First-principles data

amorphous indium-gallium oxide (2:1 In:Ga), In atom (bonded to 6 O; to 5 O without the defect; 3.93 Å from the defect) at interstitial H (charge -1; as H on metal; nearest metals In at 1.8 Å, In at 2.0 Å, Ga at 2.7 Å, In at 3.5 Å and In at 3.6 Å) by DFT-r2SCAN (remark: such values missed their lab check, which had only other elements; a learned potential made the glass; usually not the lowest form at this charge; includes a lasting rearrangement of the glass) -> indium-115 quadrupolar coupling C_Q 93 MHz, electric field gradient asymmetry parameter 0.21
amorphous indium-gallium oxide (3:1 In:Ga), In atom (bonded to 6 O; to 5 O without the defect; 3.39 Å from the defect) at an O vacancy holding two H (charge 0; as two H on metals; the missing O was bonded to 4 In; nearest metals In at 2.2 Å, In at 2.2 Å, In at 2.2 Å, In at 2.4 Å and In at 3.7 Å) by HSE06 on r²SCAN geometries (remark: such values missed their lab check, which had only other elements; a learned potential made the glass) -> indium-115 quadrupolar coupling C_Q 313 MHz
amorphous phase of In-Ga-Zn-O with 3:1:1 cation stoichiometry, In atom (bonded to 5 O; to 6 O without the defect; 3.64 Å from the defect) at an O vacancy holding one H (charge +1; as H on metal; the missing O was bonded to 2 In and 2 Zn; nearest metals Zn at 1.5 Å, In at 2.2 Å, In at 2.3 Å, Zn at 2.3 Å and Zn at 3.4 Å) by DFT-r2SCAN (remark: such values missed their lab check, which had only other elements; a learned potential made the glass) -> indium-115 quadrupolar coupling C_Q 224 MHz, electric field gradient asymmetry parameter 0.53
amorphous phase of In-Ga-Zn-O with 3:2:1 cation stoichiometry, In atom (bonded to 5 O; 2.62 Å from the defect) at interstitial H (charge +1; as a hydroxyl; nearest metals In at 2.5 Å, In at 2.5 Å, In at 2.6 Å, In at 3.1 Å and Ga at 3.3 Å) by LAK on r²SCAN geometries (remark: such values missed their lab check, which had only other elements; a learned potential made the glass) -> indium-115 quadrupolar coupling C_Q 241 MHz
amorphous In₂O₃, In atom (bonded to 5 O; 3.86 Å from the defect) at interstitial H (charge -1; as H on metal; nearest metals In at 1.9 Å, In at 2.0 Å, In at 2.8 Å, In at 3.3 Å and In at 3.6 Å) by DFT-r2SCAN (remark: such values missed their lab check, which had only other elements; a learned potential made the glass; usually not the lowest form at this charge) -> indium-115 quadrupolar coupling C_Q 91 MHz, electric field gradient asymmetry parameter 0.62
amorphous phase of In-Ga-Zn-O with 4:1:1 cation stoichiometry, In atom (bonded to 6 O; 2.65 Å from the defect) at interstitial H (charge -1; as H on metal; nearest metals In at 1.9 Å, In at 2.0 Å, In at 2.7 Å, In at 2.9 Å and In at 3.5 Å) by LAK on r²SCAN geometries (remark: such values missed their lab check, which had only other elements; a learned potential made the glass; usually not the lowest form at this charge) -> indium-115 quadrupolar coupling C_Q 93 MHz
amorphous indium-zinc oxide (2:1 In:Zn), In atom (bonded to 5 O; 3.90 Å from the defect) at interstitial H (charge +1; as a hydroxyl; nearest metals In at 2.6 Å, In at 2.6 Å, In at 2.7 Å, Zn at 2.8 Å and Zn at 2.9 Å) by DFT-r2SCAN (remark: such values missed their lab check, which had only other elements; a learned potential made the glass; the sign means little, as η is near 1) -> indium-115 quadrupolar coupling C_Q 166 MHz, electric field gradient asymmetry parameter 0.92